DFT results

the transition state of oxygen in-diffusion at the (100) surface of rhodium (the most weakly bound atom of an adsorbed layer of 10.4 O atoms/nm² (6 per cell), with the others left on the surface, between its most stable site up to 2.15 Å deep and that 2.15 to 4.3 Å deep) was studied in rev-vdW-DF2 (remark: the layer reconstructs the surface, and other reconstructions may be lower), where its vibrational frequency of O in the fixed host (lower of two modes across the path) equals 342 cm⁻¹ and its vibrational frequency of O in the fixed host (higher of two modes across the path) equals 533 cm⁻¹.

Within r²SCAN, a single O atom inserted into amorphous Ir45Ta55 (in one cell, at the most stable site, with nearby atoms Ta 2.10, Ta 2.12, Ta 2.12, Ta 2.29, Ta 2.34 Å away) (remark: a learned potential made the glass) is found to have a vibrational frequency of O in the fixed host (lowest of three modes) of 277 cm⁻¹, a vibrational frequency of O in the fixed host (middle of three modes) of 484 cm⁻¹ and a vibrational frequency of O in the fixed host (highest of three modes) of 526 cm⁻¹.

an extra O atom in amorphous Ru37Ta37N26 (in one cell, at the most stable site, with nearby atoms Ru 2.04, Ta 2.05, Ta 2.11, Ta 2.12 Å away) was studied in r²SCAN (remark: a learned potential made the glass), where its vibrational frequency of O in the fixed host (lowest of three modes) equals 460 cm⁻¹, its vibrational frequency of O in the fixed host (middle of three modes) equals 505 cm⁻¹ and its vibrational frequency of O in the fixed host (highest of three modes) equals 541 cm⁻¹.

Within rev-vdW-DF2, subsurface interstitial O under the Al/Ir-terminated IrAl(110) surface (the most weakly bound atom of an adsorbed layer of 5.9 O atoms/nm² (3 per cell), with the others left on the surface, most stable site up to 2.15 Å deep) (remark: metastable, as a structure with another adatom moved lies lower) is found to have a vibrational frequency of O in the fixed host (lowest of three modes) of 305 cm⁻¹, a vibrational frequency of O in the fixed host (middle of three modes) of 404 cm⁻¹ and a vibrational frequency of O in the fixed host (highest of three modes) of 577 cm⁻¹.

Within rev-vdW-DF2, oxygen interstitial in the subsurface region of Ir(111) (3 O* per cell, areal density 5.2 nm⁻², weakest-binding one moved to its minimum-energy site 2.15–4.3 Å under the surface, other O* staying adsorbed) is found to have a vibrational frequency of O in the fixed host (lowest of three modes) of 623 cm⁻¹, a vibrational frequency of O in the fixed host (middle of three modes) of 626 cm⁻¹ and a vibrational frequency of O in the fixed host (highest of three modes) of 659 cm⁻¹.

subsurface interstitial O under the Pt(111) surface (2.1 O atoms/nm², most stable site 2.15 to 4.3 Å deep) was studied in rev-vdW-DF2, where its vibrational frequency of O in the fixed host (lowest of three modes) equals 492 cm⁻¹, its vibrational frequency of O in the fixed host (middle of three modes) equals 515 cm⁻¹ and its vibrational frequency of O in the fixed host (highest of three modes) equals 517 cm⁻¹.

Within rev-vdW-DF2, oxygen interstitial in the subsurface region of Ru(0001) (1.7 O atoms/nm², lowest-energy site within 2.15 Å below the surface) is found to have a vibrational frequency of O in the fixed host (lowest of three modes) of 544 cm⁻¹, a vibrational frequency of O in the fixed host (middle of three modes) of 547 cm⁻¹ and a vibrational frequency of O in the fixed host (highest of three modes) of 735 cm⁻¹.